DFT results

| formula | symmetry | case | method | remark | result |
|---|---|---|---|---|---|
| In-Ga-O in the amorphous phase (In:Ga at. ratio 1:5) | - | O atom (bonded to 3 Ga; 2.51 Å from the defect) at an O vacancy holding two H (charge 0; as two H on metals; the missing O was bonded to 1 In and 3 Ga; nearest metals Ga at 2.1 Å, Ga at 2.1 Å, In at 2.3 Å, Ga at 2.8 Å and In at 3.5 Å) | r2SCAN meta-GGA | such values missed their lab check; a learned potential made the glass | C_Q(¹⁷O) 4.95 MHz; quadrupolar asymmetry parameter η_Q 0.75 |
| gaseous hmds | - | name: bis(trimethylsilyl)aminyl radical | CCSD(T)//ωB97X-D3(BJ) | - | adiabatic electron affinity (EA_a) 2.74 eV |
| amorphous phase of In-Ga-Zn-O with 4:1:1 cation stoichiometry | - | O atom (bonded to 3 In and 1 Ga; 2.52 Å from the defect) at an O vacancy holding one H (charge -1; as H on metal; the missing O was bonded to 2 In and 2 Ga; nearest metals Ga at 1.8 Å, Ga at 2.2 Å, In at 2.3 Å, In at 2.3 Å and Ga at 3.4 Å) | r2SCAN meta-GGA | such values missed their lab check; a learned potential made the glass; the structure isn't a minimum in HSE06; it may ionize in a larger cell; metals trap two of the electrons, and in HSE06 such forms are almost never as stable as charge +1 | C_Q(¹⁷O) 2.52 MHz; quadrupolar asymmetry parameter η_Q 0.43 |
| F⁻ coordination to aqueous [FeF4(H2O)2]⁻ that releases H2O and forms [FeF5(H2O)]²⁻ | - | - | LC-ωPBE-D3(BJ)/SMD//B3LYP-D4 with no outer waters | the same calculation in ωB97M-V/SMD missed its lab check; the method's mean absolute error on like measurements is 8.8 log units | log10 K_assoc at T = 25 °C 8.8 |
| amorphous In-Zn oxide (In:Zn = 1:1) | - | O atom (bonded to 3 In and 1 Zn; 2.90 Å from the defect) at an O vacancy holding two H (charge +2; as one H on metal and a hydroxyl; the missing O was bonded to 3 In and 1 Zn; nearest metals Zn at 1.9 Å, In at 2.2 Å, In at 2.2 Å, In at 2.7 Å and Zn at 3.3 Å) | LAK on r2SCAN geometries | such values missed their lab check; a learned potential made the glass; the structure isn't a minimum in HSE06 | C_Q(¹⁷O) 3.44 MHz |
| antipolar orthorhombic (Pbca) ZrO2 with La on 12.5% of the cation sites, Si on 6.25% of the cation sites and compensating vacancies on 3.12% of the O sites | - | stress-free, one quasi-random Zr26La4Si2O62 cell | DFT-LDA | not checked against measurements; the polar phase is strongly distorted | energy difference from the polar Pca2_1 phase, E − E(Pca2_1) -12.5 meV per formula unit |
| bare Ru(0001) slab | - | RuO4 adsorbed on a full inhibitor layer of 1,3-dimethylimidazol-2-ylidene (bound by IMe → C5H7N2* + ½ H2; 3.8 per nm²), 1.57 nm² surface unit cell, gas-phase pressure of 10 Pa | transition-state theory on optB88-vdW//r2SCAN+rVV10 | not checked against measurements; the adsorbed precursor is ionized, so this holds only at about one per cell; with estimated vibrations | base-10 logarithm of the equilibrium fractional coverage of the intact adsorbate at 250 °C, without reactions 0.0 |
| W | Im-3m, No. 229 | silver diffusing by the vacancy mechanism, replacing tungsten, with a tungsten-site vacancy as its partner | r2SCAN meta-GGA | - | Bader charge on Ag at the saddle point -0.44 e; magnetic moment of Ag at the transition state 0.0 μB; relaxation volume at the saddle point -3.6 Å3; minimum Ag-W distance at the transition state 2.70 Å |
| monoclinic HfO2 | P21/c, No. 14 | hydrogen interstitial defect, net magnetization 0 μB (q = +1), 1 μB (q = 0), metastable geometry for q = 0 | DD-r2SCAN | one charge is never the lowest (negative U) | generalised configuration coordinate offset ΔQ between the +1 and 0 charge states 2.47 amu^½ Å; maximum atomic displacement between charge states +1 and 0 0.20 Å |
| BH3* → BH2* + H* on Rh(111) already carrying 23.8 × 10¹⁴ B adatoms/cm² | - | simulation cell of 1.01 nm² in the surface plane | harmonic transition-state theory on rev-vdW-DF2 | this method missed its lab check on clean surfaces' barriers; the surface itself rearranges; the layer rearranges into a lower form than its reference; an adsorbed state may be short-lived; the layer has a lower arrangement that the search missed; counts from the reactant's rearranged layer; the top may be too high, as its layer is in a higher form than the reactant's | log10 of the forward rate constant in s⁻¹ at 200 °C 10.6; log10 of the forward rate constant in s⁻¹ at 300 °C 11.0; log10 of the forward rate constant in s⁻¹ at 400 °C 11.3; log₁₀(k_−1/s⁻¹), reverse step, per site with θ = 1 for each reacting adsorbate, T = 300 °C 11.5 |
| gas-phase dissociation SnCl3(OiPr) → SnCl2(OiPr) + Cl | - | - | r2SCAN-D4//ωB97X-D3(BJ) | not checked against measurements | BDE at 0 K 3.49 eV |
| single Al adatom on 1L-MoS2 | - | - | r2SCAN+rVV10 | this method missed its lab check on metal adatoms; may depend on the cell and k-mesh | adsorption energy relative to the free atom (negative = bound) -1.529 eV |
| α-cristobalite SiO2(101) surface with 4.9 single silanol groups per nm² | - | C atom (in C3H10N, which has no bond to the surface; bonded to 3 H and N) of reacted HNEtMe (turned into C3H10N (with H from the slab, with no bond to the surface)), adsorption density 0.61 nm⁻² | PBEsol ΔSCF on r2SCAN+rVV10 geometries | not checked against measurements; other products may be lower | core-level C 1s binding-energy shift (relative to C bonded to 3 H and N in gaseous HNEtMe) 1.06 eV |
| HCOOH adsorbed on the Ir(211) surface | - | - | optB88-vdW//rev-vdW-DF2 | the same calculation in rev-vdW-DF2 missed its lab check on binding energies | ΔG_ads (harmonic approximation, 200 °C, 10 Pa) 0.09 eV; ΔG_ads (harmonic approximation, 300 °C, 10 Pa) 0.33 eV; ΔG_ads (harmonic approximation, 400 °C, 10 Pa) 0.58 eV |
| amorphous phase of In-Ga-Zn-O with 2:2:1 cation stoichiometry | - | In atom (bonded to 6 O at 2.12 to 2.34 Å), no defects, quench #6 | r2SCAN with semicore states | such values missed their lab check, which had only other elements; a learned potential made the glass | C_Q (e²qQ/h) of ¹¹⁵In -161 MHz |
| wurtzite Al0.75Sc0.25N alloyed with Gd at 12.5% of the cation sites | - | unstressed, one Al30Sc12Gd6N48 SQS, uniform polarity inversion across the flat-layer hexagonal state | DFT-LDA | - | P_sp (half the switching charge along c) 103.7 μC/cm2 |